Calculated properties

gas-phase DEA reaction GeOCl2 + e⁻ → GeCl2⁻ + O by CCSD(T)//ωB97X-D3(BJ) (remark: not checked against measurements) -> thermochemical reaction threshold ΔE(0 K) 1.99 eV